DFT results

crystal  space group  method  result
Rb10MnGa9O20(OH)4  P1  r2SCAN+rVV10  ρ 4.36 g cm⁻³; energy above the lowest-energy combination of other phases 27 meV/atom; crystal binding energy relative to isolated atoms 4.31 eV/atom
berdesinskiite (TiV₂O₅)  -  r2SCAN+U  calculated E_gap 0.62 eV
hexagonal HfZn₃ intermetallic  P6₃/mmc  r2SCAN  ρ 9.94 g cm⁻³; energy above the lowest-energy combination of other phases 8 meV/atom; crystal binding energy relative to isolated atoms 2.93 eV/atom; density of states at the Fermi level 0.45 per eV per atom
monoclinic scandium gallium nitride (ScGaN₂)  P2/m  r2SCAN  magnetic moment per atom 0.00 μB/atom